Computed values

- rubidium gold sulfide RbAuS (space group Cmcm, orthorhombic): r2SCAN and r2SCAN+rVV10 highest polar longitudinal frequency 345 cm-1
- melilite-type strontium zinc silicate: r²SCAN highest polar longitudinal frequency 1072 cm-1
- olivine-type ZnTm₂S₄: r²SCAN highest polar longitudinal frequency 372 cm-1
- rubidium tetrachlorocuprate (space group Cmce, orthorhombic): r2SCAN+rVV10 and HSE06 highest polar longitudinal frequency 315 cm-1
- orthorhombic TiGd₂O₅: GGA-PBEsol highest polar longitudinal frequency 860 cm-1
- Wadsley–Roth WNb₁₂O₃₃: r²SCAN highest polar longitudinal frequency 1008 cm-1
- Sr3BiRhO6 (space group R-3c): r²SCAN highest polar longitudinal frequency 560 cm-1
- CdGaON (space group Pca21): r²SCAN highest polar longitudinal frequency 704 cm-1
- neodymium phosphide NdP₅ (space group P2₁/m, monoclinic): r²SCAN highest polar longitudinal frequency 479 cm-1
- ZnSb₂F₈ (space group C2/m, monoclinic): r2SCAN and r2SCAN+rVV10 highest polar longitudinal frequency 596 cm-1
- Sr3GaRhO6 (space group R-3c): r²SCAN highest polar longitudinal frequency 640 cm-1
- Na₂Al₂Si₃O₁₀·2H₂O (space group Fdd2, orthorhombic): r²SCAN highest polar longitudinal frequency 3703 cm-1
- barium strontium iron oxide Ba₂SrFe₂O₆ (space group I4/mmm, tetragonal): r2SCAN+U and HSE06 highest polar longitudinal frequency 622 cm-1
- iron chromium silicide Fe₂CrSi (space group Fm3̄m, cubic): r2SCAN and PBEsol+U highest polar longitudinal frequency 457 cm-1
- calcium copper oxide CaCu₂O₄ (space group I4₁/a, tetragonal): r²SCAN highest polar longitudinal frequency 691 cm-1
- cesium gold sulfide CsAu₃S₂ (space group P3̄m1, trigonal): r2SCAN and r2SCAN+rVV10 highest polar longitudinal frequency 338 cm-1
- Al₃Li₄Ge₃O₁₂I (space group P4̄3n, cubic): r²SCAN highest polar longitudinal frequency 907 cm-1
- SbO2 (space group Pna21): r²SCAN highest polar longitudinal frequency 814 cm-1
- SrAg2GeSe2S2 (space group C2): r²SCAN highest polar longitudinal frequency 397 cm-1
- ScTi2O5 (space group Cc): r2SCAN+U and HSE06 highest polar longitudinal frequency 796 cm-1
- silver copper fluoride AgCu₂F₆ (space group P2₁/c, monoclinic): r2SCAN and HSE06 highest polar longitudinal frequency 598 cm-1
- ZnSnTeO6 (space group P321): r²SCAN highest polar longitudinal frequency 778 cm-1
- spinel Sc₂ZnS₄: r²SCAN highest polar longitudinal frequency 400 cm-1
- ordered Mg₀.₅Hg₀.₂₅Cd₀.₂₅Se (space group I4̄2m, tetragonal): r2SCAN and r2SCAN+rVV10 highest polar longitudinal frequency 317 cm-1
- lead gallium oxide PbGa₂O₄ (space group Ama2, orthorhombic): r²SCAN highest polar longitudinal frequency 794 cm-1
- bismuth zinc oxyborate (space group Pba2, orthorhombic): r²SCAN highest polar longitudinal frequency 1421 cm-1
- Han purple (BaCuSi₂O₆) (space group I4/mmm, tetragonal): r2SCAN and HSE06 (remark: has imaginary modes) highest polar longitudinal frequency 1165 cm-1
- germanium monosulfide (space group P2₁/m, monoclinic): r2SCAN and r2SCAN+rVV10 highest polar longitudinal frequency 313 cm-1
- Y₃NTe₃ (space group P2₁/c, monoclinic): r2SCAN and r2SCAN+rVV10 highest polar longitudinal frequency 578 cm-1
- Ruddlesden-Popper strontium orthotitanate (space group I4/mmm, tetragonal): r²SCAN highest polar longitudinal frequency 727 cm-1
- bismuth telluroiodide (space group P3m1, trigonal): r2SCAN and r2SCAN+rVV10 highest polar longitudinal frequency 156 cm-1
- C₁₂H₆MnN₂O₄ (space group C2/c, monoclinic): r2SCAN+rVV10 and HSE06 highest polar longitudinal frequency 3209 cm-1